Computed values

Crystal, Space group, Case, Method, Remark, Result
defect complex of C_O and F near the interface of amorphous SiO2 on amorphous InGaZnO4, -, 5.4 Å into the a-InGaZnO4 from interface 1, HISS, one site in one model; includes a wider rearrangement of the stack; a lower state of another sort isn't counted; an unsure charge correction; not checked against measurements, "passivation reaction energy referenced to F2 molecules, with the Fermi level at mid-gap of amorphous InGaZnO4 (negative = exothermic) -4.34 eV; ΔE_pass for HF → passivated defect + 1/2 H2, E_F at midgap of a-InGaZnO4 (negative = exothermic) -1.30 eV"
Hf(CH3O)3F + CH3OH → Hf(CH3O)4 + HF (gas-phase protonolysis), -, -, ωB97M-V//ωB97X-D3(BJ), this method missed its lab check on transition metals' reaction enthalpies, reaction enthalpy ΔH_r (298 K) 48.6 kJ/mol; reaction free energy ΔG at 100 °C and 1 bar 58.1 kJ/mol; reaction free energy ΔG at 200 °C and 1 bar 61.7 kJ/mol; reaction free energy ΔG at 300 °C and 1 bar 65.3 kJ/mol; reaction free energy ΔG at 400 °C and 1 bar 69.0 kJ/mol
near-interface H-decorated P_Si defect in the polar-face SiO2/4H-SiC stack, -, "3.2 Å deep in 4H-SiC, interface 1, Si-face (0001) 4H-SiC/SiO2", TASK, one site in one model; a metastable level in HSE06; the passivant doesn't stay bonded at the defect; the same calculation in HSE06 missed its lab check, "E_t − E_v (+2/+1), 4H-SiC 0.88 eV"
amorphous In-Ga-Zn oxide (In:Ga:Zn = 2:1:3), -, "O atom (bonded to 1 In and 4 Zn; 3.10 Å from the defect) at an O vacancy (charge 0; the missing O was bonded to 2 In and 1 Zn; nearest metals In at 2.0 Å, Zn at 2.3 Å, In at 2.6 Å, Zn at 2.6 Å and In at 3.0 Å)", r²SCAN, not checked against measurements; a learned potential made the glass; it may ionize in a larger cell; with the core hole its sign may differ, "initial-state O 1s core-level binding energy shift relative to the O average in the defect-free film 1.01 eV; O 1s binding energy shift without final-state effects, relative to the same atom in the absence of the defect 0.24 eV"
4H-silicon carbide, P63mc, "Cl incorporated on the C sublattice next to a Si-on-C antisite defect, 4H polytype, charge +2, spin 1/2, on the hexagonal site of C and the quasi-cubic site of C, about Cs symmetry, nucleus: Cl with 4 Si at 2.23 to 2.54 Å, part of the defect, 2.54 Å from the atom with the most spin", DD-PBE0 on HSE06 geometries, the isotropic part lacks core polarization, ³⁵Cl isotropic hyperfine coupling constant 70.3 MHz; anisotropic ³⁵Cl hyperfine parameter b (A∥ = a + 2b) 1.50 MHz
the reaction CO2* → CO* + O* on Al-terminated RuAl(100) precovered with 11.2 CO per nm², -, 1.07 nm² cell, harmonic transition-state theory on r2SCAN+rVV10//rev-vdW-DF2, "the same calculation in rev-vdW-DF2 missed its lab check on clean surfaces' barriers; an adsorbed state may be short-lived; the layer rearranges into a higher form than its reference, and a lower one may exist", lg(k_fwd/s⁻¹) at 200 °C 4.0; lg(k_fwd/s⁻¹) at 300 °C 5.2; lg(k_fwd/s⁻¹) at 400 °C 6.0
"third transition state in the aqueous cleavage of the Si-O bond of Si-OH at a corner of the cage Si4O6, whose other corners bear H (a cluster model of SiO2) by water (helped by H3PO4)", -, "3 further explicit waters, etchant at 1 mol/L, associative path; at this point: 2 H transfers", B3LYP-D4/C-PCM, -, Si–O(leaving group) distance 1.786 angstrom; imaginary frequency (absolute value) 518 cm⁻¹
α-cristobalite SiO2(101) with 4.9 single silanols per nm², -, "reaction O-SiHMe2* + O3 → O-SiHMe(OOOMe)* (oxidant's insertion; following O-H* + SiH2Me2 → O-SiHMe2* + H2; the grafted Si is bonded to one O of the surface), 1.63 nm² cell", r2SCAN+rVV10, other bonds change too, bond distance of the new Si-O bond in the product state 1.68 angstrom; bond distance of the new C-O bond in the product state 1.43 angstrom
oxygen vacancy close to the interface between amorphous SiO2 and (-201) β-Ga2O3, -, "1.0 Å into the β-Ga2O3 from interface 1, at a site bonded to 3 Ga + 1 Si", HISS, one site in one model; shallow levels aren't counted, favoured charge state q at E_F = E_VBM of β-Ga2O3 2 e; stable defect charge with Fermi energy at the conduction band bottom of β-Ga2O3 0.00 e
near-interfacial V_Si center in an Al2O3-on-Si(001) stack, -, "Si side of interface 1 (upper Si(001) face adjoining Al2O3), depth 4.6 Å, site with 4 Si neighbors", r²SCAN, one site in one model; a metastable level in HSE06; a nearby site is lower; a lower state of another sort isn't counted; includes a wider rearrangement of the stack; not converged with the cell's size; the same calculation in HSE06 missed its lab check, thermodynamic charge-state transition energy (0/-1) from the top of the silicon valence band 0.73 eV
non-crystalline Ga-Zn oxide of metal composition Ga:Zn = 2:1, -, "Zn atom (bonded to 4 O; 2.46 Å from the defect) at an O vacancy holding two H (charge +2; as one H on metal and a hydroxyl; the missing O was bonded to 2 Ga and 2 Zn; nearest metals Ga at 1.7 Å, Ga at 2.3 Å, Zn at 2.4 Å, Zn at 2.5 Å and Ga at 3.5 Å)", HSE06 on r2SCAN geometries, such values missed their lab check; a learned potential made the glass, zinc-67 quadrupolar coupling C_Q 48.4 MHz
"In-Ga-Zn oxide (amorphous, 1:2:1 metal atomic ratio)", -, "O atom (bonded to 1 In, 2 Ga and 1 Zn; 3.64 Å from the defect) at an O vacancy holding one H (charge +1; as H on metal; the missing O was bonded to 1 In and 2 Zn; nearest metals Zn at 1.9 Å, In at 1.9 Å, Zn at 1.9 Å, Ga at 3.5 Å and Ga at 3.7 Å)", HSE06 on r2SCAN geometries, "such values missed their lab check; a learned potential made the glass; includes a lasting rearrangement of the glass; the sign means little, as η is near 1", ¹⁷O quadrupolar coupling constant C_Q -2.74 MHz
AlFI2* on Al-terminated Ni2Al3(10-11), -, -, rev-vdW-DF2, -, "adsorption zero-point energy difference, adsorbed minus free state 0.01 eV; Bader charge on the adsorbate (net) -1.20 e; adsorption-induced work function shift Δφ for a surface area of 1.21 nm² per adsorbate 0.75 eV; highest harmonic wavenumber of the adsorbate 781 cm⁻¹"
non-crystalline In-Zn oxide of metal composition In:Zn = 1:2, -, "O atom (bonded to 1 In and 3 Zn; 2.42 Å from the defect) at an O vacancy (charge +2; the missing O was bonded to 4 Zn; nearest metals Zn at 2.0 Å, Zn at 2.4 Å, Zn at 2.8 Å, Zn at 2.8 Å and Zn at 3.1 Å)", LAK on r2SCAN geometries, such values missed their lab check; a learned potential made the glass; includes a lasting rearrangement of the glass, ¹⁷O quadrupolar coupling constant C_Q 3.95 MHz
(2×1) Si0.5Ge0.5(100) with one chlorine atom chemisorbed on each atom of the surface dimers, -, "etch step (*Si)GeCl3 → *SiCl + GeCl2(g) (GeCl2 leaving; once the site has reacted with 2 Cl2), at the Ge that starts bonded to Cl at 2.18, Cl at 2.18, Cl at 2.20, Cl at 2.77 and Si at 2.53 Å, whose 2.18 Å bond breaks, whose 2.53 Å bond breaks, 1.22 nm² cell", HSE06-D3(BJ)//r2SCAN+rVV10, r2SCAN+rVV10 missed its lab check on desorption; includes the strain of a crowded layer; may include the relief of strain in an etched pit; one random arrangement of the alloy; other bonds change too, reaction energy ΔE with the products at infinite separation -0.33 eV; E_des of the gaseous product 0.23 eV
hafnium-doped wurtzite AlN (6.25% of the cation sites) with 2.08% compensating cation vacancies, -, "(0001) film with ε_xx = ε_yy = +3% in the film plane, one Al44Hf3N48 SQS supercell, all dipoles reversed together via the layered hexagonal structure", r2SCAN+rVV10, not checked against measurements, "polarisation switching barrier 163.1 meV per formula unit; energy of the switched state referenced to the as-built state, dopants staying on the same sites 1.3 meV per formula unit; switched charge density along c divided by two (P_s) 113.2 μC cm⁻²"
"bare (010) surface of NiSi (space group Pnma, b < a and b < c)", -, "surface Ni atom (bonded to 5 Si, and to F of the adsorbate; 0.3 Å above the adsorbate-free surface's top heavy atom) beside intact adsorbed TaF5, surface coverage 0.89 nm⁻²", PBEsol ΔSCF on r2SCAN+rVV10 geometries, "its lab check passed, but had no case like this; the thin slab distorts; the surface is metastable, as it has a lower form; partly dissociated, with a bond stretched by over 18%; its calibration, in a metal, may not carry over; at best metastable, as a reacted form is lower", BE(Ni 2p3/2) relative to the Fermi edge with single-line experimental calibration 852.69 eV
surface reaction SiH3CH3_ad → SiH2CH3_ad + H_ad on Si-terminated MoSi2(112) (tetragonal phase) in the presence of 12.1 coadsorbed O per nm², -, in-plane cell area 1.24 nm², rev-vdW-DF2, this method missed its lab check on clean surfaces' barriers; the surface itself rearranges; the layer has a lower arrangement that the search missed; may include a further rebuilding of the surface, activation energy (E_a) relative to the adsorbed reactant state 1.41 eV; reverse activation barrier from the separately adsorbed products 1.41 eV
elementary step cyclo[CH(SiI3)CHCHCHCH]_ads → Cp_ads + SiI3_ads at the silicon-terminated Mo5Si3(110) surface, -, -, rev-vdW-DF2, "the barrier may be far too high, as the path may not begin at the reactant's lowest pose; DFT didn't follow the whole path", "Si–C distance in the transition state, breaking bond 1.93 angstrom; magnitude of the imaginary frequency at the transition state in the rigid-slab approximation 17 cm⁻¹; q_Bader(ads) at the TS -0.14 e; ZPVE correction to the forward barrier height -0.03 eV"
rupture of the silicon–carbon bond of the low-k organosilicate model compound Si(OH)3-CH3 by the F⁻ anion in an aqueous medium, -, "1 M etchant, 4 more waters treated explicitly, associative channel", DLPNO-CCSD(T)/CBS//B3LYP-D4 plus ωB97M-V/SMD solvation, this method missed its lab check, "overall free-energy barrier ΔG‡ (25 °C, largest climb from the reactants or any earlier minimum) 161.9 kJ/mol; log₁₀(k_TST/s⁻¹) per bond (25 °C, [etchant] = 1 M) -15.6"
the aqueous cleavage of the Sn-O bond of Sn(OH)3-OSn(OH)3 (a cluster model of SnO2) by H3PO4, -, "no further explicit waters, etchant at 1 mol/L, an alternative to the lowest path found, a path on which the metal first binds the new group", ωB97M-V/SMD//B3LYP-D4, "this method missed its lab check; the metal has fewer neighbors than in many solids, so may react far more easily than its film; the metal may hold too few waters; ωB97M-V's barriers on metals are below measured ones; forms with a further bridge, which can be much lower, were left out", "overall free-energy barrier ΔG‡ (25 °C, largest climb from the reactants or any earlier minimum) 44.5 kJ/mol"
"AlN(10-10) passivated with NH2 on Al and H on N, one on each top-layer atom", -, "reaction N-H* + N-Ta(NH2)4* → (N)2Ta(NH2)3* + NH3 (condensation; following N-H* + TaCl5 → N-TaCl4* + HCl and then N-TaCl4* + NH3 → N-TaCl3(NH2)* + HCl and then N-TaCl3(NH2)* + NH3 → N-TaCl2(NH2)2* + HCl and then N-TaCl2(NH2)2* + NH3 → N-TaCl(NH2)3* + HCl and then N-TaCl(NH2)3* + NH3 → N-Ta(NH2)4* + HCl; the grafted Ta is bonded to one N of the surface), A = 0.93 nm² per surface cell", rev-vdW-DF2//r2SCAN+rVV10, "not checked against measurements; a surface group had already gained or lost an atom, unlike in the equation; the starting fragment isn't quite the equation's", energy required to desorb the gaseous product 0.90 eV
reaction CH3OH* → CH3O* + H* on Ir(211) precovered with 1.6 hfac per nm², -, "1.82 nm² cell, hfac: hexafluoroacetylacetonate", RPBE//rev-vdW-DF2, the clean surface's cell may differ in width, "change in transition-state energy from the clean surface, with both energies relative to the gas -0.30 eV"
the reaction SiH3N(CH3)2* → N(CH3)2* + SiH3* on Si-terminated NbSi2(10-12) precovered with 16.3 F per nm², -, 1.53 nm² cell, RPBE//rev-vdW-DF2, "the layer has a lower arrangement that the search missed; a structure isn't fully relaxed; the surface itself rearranges; the layer rearranges into a higher form than its reference, and a lower one may exist; may include a further rebuilding of the surface; the barrier may be too low, as DFT didn't follow the whole path", transition-state energy referenced to the vapour-phase reactant 2.75 eV